Calculated properties

crystal; system; functional; remark; result
neutral Y atom interacting with a neutral Nb atom in vacuum; lowest electronic state found, unrestricted calculation; scalar-relativistic LDA; unlike r2SCAN's; "excess of α over β electrons at an interatomic distance of 0.3 Å 2; excess of α over β electrons at an interatomic distance of 0.4 Å 0.00; excess of α over β electrons at an interatomic distance of 1.3 Å 2; excess of α over β electrons at an interatomic distance of 1.4 Å 2; excess of α over β electrons at an interatomic distance of 1.5 Å 2; excess of α over β electrons at an interatomic distance of 1.6 Å 2"
neutral Cu atom interacting with a neutral Kr atom in vacuum; lowest electronic state found, unrestricted calculation; scalar-relativistic r2SCAN; -; "excess of α over β electrons at an interatomic distance of 0.6 Å 1; excess of α over β electrons at an interatomic distance of 0.7 Å 1; excess of α over β electrons at an interatomic distance of 0.8 Å 1; excess of α over β electrons at an interatomic distance of 0.9 Å 1; excess of α over β electrons at an interatomic distance of 1 Å 1; excess of α over β electrons at an interatomic distance of 1.1 Å 1"
an isolated pair of neutral Ar and Cs atoms; lowest electronic state found, spin-unrestricted; scalar-relativistic r2SCAN; spin-contaminated, so the true ground state's may differ; excess of α over β electrons at an interatomic distance of 0.3 Å 3
neutral P atom interacting with a neutral Lu atom in vacuum; lowest electronic state found, unrestricted calculation; scalar-relativistic r2SCAN; -; "excess of α over β electrons at an interatomic distance of 0.25 Å 2; excess of α over β electrons at an interatomic distance of 0.3 Å 2; excess of α over β electrons at an interatomic distance of 0.35 Å 2; excess of α over β electrons at an interatomic distance of 0.4 Å 2; excess of α over β electrons at an interatomic distance of 0.45 Å 2; excess of α over β electrons at an interatomic distance of 0.5 Å 2"
an isolated pair of neutral S and Ca atoms; lowest electronic state found, spin-unrestricted; scalar-relativistic ωB97M-V; unlike r2SCAN's; "excess of α over β electrons at an interatomic distance of 0.7 Å 2; excess of α over β electrons at an interatomic distance of 1.1 Å 0.00; excess of α over β electrons at an interatomic distance of 1.3 Å 0.00"
an isolated pair of neutral Cu and Sb atoms; lowest electronic state found, spin-unrestricted; scalar-relativistic Hartree-Fock; unlike r2SCAN's; "excess of α over β electrons at an interatomic distance of 0.4 Å 0.00; excess of α over β electrons at an interatomic distance of 1 Å 2"
neutral Y atom interacting with a neutral Hg atom in vacuum; lowest electronic state found, unrestricted calculation; scalar-relativistic Hartree-Fock; unlike r2SCAN's; "excess of α over β electrons at an interatomic distance of 0.4 Å 5; excess of α over β electrons at an interatomic distance of 0.6 Å 3; excess of α over β electrons at an interatomic distance of 0.8 Å 3; excess of α over β electrons at an interatomic distance of 0.9 Å 3; excess of α over β electrons at an interatomic distance of 1 Å 3; excess of α over β electrons at an interatomic distance of 1.1 Å 3"
an isolated pair of neutral S and Pt atoms; lowest electronic state found, spin-unrestricted; scalar-relativistic r2SCAN; -; "excess of α over β electrons at an interatomic distance of 0.3 Å 0.00; excess of α over β electrons at an interatomic distance of 0.35 Å 0.00; excess of α over β electrons at an interatomic distance of 0.4 Å 0.00; excess of α over β electrons at an interatomic distance of 0.45 Å 0.00; excess of α over β electrons at an interatomic distance of 0.5 Å 0.00; excess of α over β electrons at an interatomic distance of 0.6 Å 0.00"
an isolated pair of neutral Sc and Ag atoms; lowest electronic state found, spin-unrestricted; scalar-relativistic CCSD(T); unlike r2SCAN's; excess of α over β electrons at an interatomic distance of 2.2 Å 0.00
neutral Cr atom interacting with a neutral Tl atom in vacuum; lowest electronic state found, unrestricted calculation; scalar-relativistic MP2; unlike r2SCAN's; "excess of α over β electrons at an interatomic distance of 1.2 Å 3; excess of α over β electrons at an interatomic distance of 1.4 Å 7; excess of α over β electrons at an interatomic distance of 1.6 Å 7; excess of α over β electrons at an interatomic distance of 1.8 Å 7; excess of α over β electrons at an interatomic distance of 2 Å 7"
isolated neutral Li–Li diatomic system; lowest electronic state found, unrestricted calculation; scalar-relativistic r2SCAN; -; "excess of α over β electrons at an interatomic distance of 2 Å 0.00; excess of α over β electrons at an interatomic distance of 2.2 Å 0.00"
neutral Cs atom interacting with a neutral Hf atom in vacuum; lowest electronic state found, unrestricted calculation; scalar-relativistic CCSD(T); unlike r2SCAN's; "excess of α over β electrons at an interatomic distance of 1.3 Å 1; excess of α over β electrons at an interatomic distance of 1.4 Å 3"
neutral Ca atom interacting with a neutral Xe atom in vacuum; lowest electronic state found, unrestricted calculation; scalar-relativistic r2SCAN; -; "excess of α over β electrons at an interatomic distance of 3.75 Å 0.00; excess of α over β electrons at an interatomic distance of 4 Å 0.00; excess of α over β electrons at an interatomic distance of 4.4 Å 0.00"
neutral Rb atom interacting with a neutral Ru atom in vacuum; lowest electronic state found, unrestricted calculation; scalar-relativistic r2SCAN; -; "excess of α over β electrons at an interatomic distance of 0.3 Å 1; excess of α over β electrons at an interatomic distance of 0.4 Å 1; excess of α over β electrons at an interatomic distance of 0.45 Å 1; excess of α over β electrons at an interatomic distance of 0.5 Å 1; excess of α over β electrons at an interatomic distance of 0.6 Å 1; excess of α over β electrons at an interatomic distance of 0.7 Å 1"
an isolated pair of neutral Nb and Pt atoms; lowest electronic state found, spin-unrestricted; scalar-relativistic r2SCAN; -; "excess of α over β electrons at an interatomic distance of 1.4 Å 3; excess of α over β electrons at an interatomic distance of 1.5 Å 3; excess of α over β electrons at an interatomic distance of 1.6 Å 3; excess of α over β electrons at an interatomic distance of 1.8 Å 3; excess of α over β electrons at an interatomic distance of 2 Å 3"
isolated neutral P–P diatomic system; lowest electronic state found, unrestricted calculation; scalar-relativistic r2SCAN; -; "excess of α over β electrons at an interatomic distance of 0.4 Å 2; excess of α over β electrons at an interatomic distance of 0.45 Å 2; excess of α over β electrons at an interatomic distance of 0.5 Å 2; excess of α over β electrons at an interatomic distance of 0.6 Å 0.00; excess of α over β electrons at an interatomic distance of 0.7 Å 0.00; excess of α over β electrons at an interatomic distance of 0.8 Å 0.00"
neutral Pd atom interacting with a neutral Bi atom in vacuum; lowest electronic state found, unrestricted calculation; scalar-relativistic PBE0; unlike r2SCAN's; "excess of α over β electrons at an interatomic distance of 0.6 Å 3; excess of α over β electrons at an interatomic distance of 2.2 Å 3"
neutral C atom interacting with a neutral Mo atom in vacuum; lowest electronic state found, unrestricted calculation; scalar-relativistic r2SCAN; -; "excess of α over β electrons at an interatomic distance of 1 Å 2; excess of α over β electrons at an interatomic distance of 1.1 Å 2; excess of α over β electrons at an interatomic distance of 1.2 Å 2; excess of α over β electrons at an interatomic distance of 1.3 Å 2; excess of α over β electrons at an interatomic distance of 1.4 Å 2"
an isolated pair of neutral Y and Tl atoms; lowest electronic state found, spin-unrestricted; scalar-relativistic r2SCAN; -; "excess of α over β electrons at an interatomic distance of 0.8 Å 0.00; excess of α over β electrons at an interatomic distance of 0.9 Å 0.00; excess of α over β electrons at an interatomic distance of 1 Å 0.00; excess of α over β electrons at an interatomic distance of 1.1 Å 0.00; excess of α over β electrons at an interatomic distance of 1.2 Å 2; excess of α over β electrons at an interatomic distance of 1.3 Å 2"
neutral Cu atom interacting with a neutral Ag atom in vacuum; lowest electronic state found, unrestricted calculation; scalar-relativistic CCSD(T); unlike r2SCAN's; excess of α over β electrons at an interatomic distance of 1 Å 0.00
neutral Mn atom interacting with a neutral Mo atom in vacuum; lowest electronic state found, unrestricted calculation; scalar-relativistic r2SCAN; -; "excess of α over β electrons at an interatomic distance of 0.6 Å 3; excess of α over β electrons at an interatomic distance of 0.7 Å 1; excess of α over β electrons at an interatomic distance of 0.8 Å 1; excess of α over β electrons at an interatomic distance of 0.9 Å 1; excess of α over β electrons at an interatomic distance of 1 Å 1; excess of α over β electrons at an interatomic distance of 1.1 Å 1"
neutral He atom interacting with a neutral V atom in vacuum; lowest electronic state found, unrestricted calculation; scalar-relativistic r2SCAN; -; "excess of α over β electrons at an interatomic distance of 0.25 Å 1; excess of α over β electrons at an interatomic distance of 0.3 Å 1; excess of α over β electrons at an interatomic distance of 0.35 Å 1; excess of α over β electrons at an interatomic distance of 0.4 Å 1; excess of α over β electrons at an interatomic distance of 0.45 Å 1; excess of α over β electrons at an interatomic distance of 0.6 Å 3"
neutral K atom interacting with a neutral In atom in vacuum; lowest electronic state found, unrestricted calculation; scalar-relativistic Hartree-Fock; unlike r2SCAN's; "excess of α over β electrons at an interatomic distance of 0.3 Å 2; excess of α over β electrons at an interatomic distance of 0.45 Å 4"
neutral Kr atom interacting with a neutral Lu atom in vacuum; lowest electronic state found, unrestricted calculation; scalar-relativistic r2SCAN; -; "excess of α over β electrons at an interatomic distance of 1.4 Å 1; excess of α over β electrons at an interatomic distance of 1.5 Å 1; excess of α over β electrons at an interatomic distance of 1.6 Å 1; excess of α over β electrons at an interatomic distance of 1.8 Å 1; excess of α over β electrons at an interatomic distance of 2 Å 1; excess of α over β electrons at an interatomic distance of 2.2 Å 1"